## NiPt3 (Pmmm), on the lattice of NiCu3
PBEsol results
mean density of states in a window of roughly ±0.2 eV centred on EF: 1.319 states/eV per atom

## LaPtGaN (P4/nmm)
r2SCAN results
mean density of states in a window of roughly ±0.2 eV centred on EF: 0.303 states/eV per atom

## TaSi2C3 (P3m1), uniaxially strained by +2% along [0001], zero transverse strain
HSEsol results
mean density of states in a window of roughly ±0.2 eV centred on EF: 0.278 states/eV per atom
total energy per atom referenced to zero strain: 6.496 meV per atom
tension-positive uniaxial stress: 8.887 GPa

## TiZn (P4/nmm)
PBEsol results
remark: doubtful
mean density of states in a window of roughly ±0.2 eV centred on EF: 0.790 states/eV per atom
⟨vF⟩: 2.939 10⁵ m/s

## CaMgZn2Al (I-4m2), +0.75% isotropic strain within the (001) plane
HSE06 results
mean density of states in a window of roughly ±0.2 eV centred on EF: 0.401 states/eV per atom
total energy per atom referenced to zero strain: 0.504 meV per atom
average in-plane stress (tensile positive): 0.446 GPa

## Fe2Pd3Cu (P4/mmm)
HSE06 results
mean density of states in a window of roughly ±0.2 eV centred on EF: 0.293 states/eV per atom
spin polarisation of the electronic states near the Fermi level: -37.16 %
maximum site-projected spin moment: 3.542 μ_B

## ordered PbGe0.5Si2.5 (P3m1), lattice parameters set to Sn2GeSi5 values
r²SCAN-L results
mean density of states in a window of roughly ±0.2 eV centred on EF: 0.142 states/eV per atom

## TaVCSi (P-3m1)
PBEsol results
mean density of states in a window of roughly ±0.2 eV centred on EF: 0.469 states/eV per atom
arithmetic mean of the Voigt and Reuss shear moduli: 112.0 GPa
E_VRH: 288.1 GPa
C11: 319.2 GPa
C12: 150.7 GPa
C13: 189.0 GPa

## kotulskite (PdTe), uniaxially strained by -2.25% along [0001]
HISS results
mean density of states in a window of roughly ±0.2 eV centred on EF: 0.369 states/eV per atom
⟨vF⟩: 7.191 10⁵ m/s
total energy per atom referenced to zero strain: 4.102 meV per atom
tension-positive uniaxial stress: -2.848 GPa

## Sn5Ge4Si (R3m)
r2SCAN results
mean density of states in a window of roughly ±0.2 eV centred on EF: 0.101 states/eV per atom

## NbMo (C2/m)
r²SCAN+SOC results
mean density of states in a window of roughly ±0.2 eV centred on EF: 0.633 states/eV per atom

## La5Ag (P4/mmm), +3% biaxial strain in the (110) plane, other dimensions held
MS-B86bl results
mean density of states in a window of roughly ±0.2 eV centred on EF: 1.634 states/eV per atom
total energy per atom referenced to zero strain: 9.018 meV per atom
average in-plane stress (tensile positive): 1.482 GPa

## GaAl3N3Sb (Amm2)
LDA results
mean density of states in a window of roughly ±0.2 eV centred on EF: 0.145 states/eV per atom

## V2Cr3 (I4/mmm)
r2SCAN results
mean density of states in a window of roughly ±0.2 eV centred on EF: 0.647 states/eV per atom

## TiCuZnGa (Pmmm), lattice parameters set to TiAuZnGa values
MS-B86bl results
mean density of states in a window of roughly ±0.2 eV centred on EF: 0.740 states/eV per atom
⟨vF⟩: 3.684 10⁵ m/s

## W2GeSi3 (C2)
PBEsol results
mean density of states in a window of roughly ±0.2 eV centred on EF: 0.358 states/eV per atom
arithmetic mean of the Voigt and Reuss shear moduli: 113.4 GPa
E_VRH: 290.4 GPa
direction-averaged ωp: 3.152 eV
bulk resistivity × MFP, directional mean: 21.75 10⁻¹⁶ Ω m²
νH: 0.280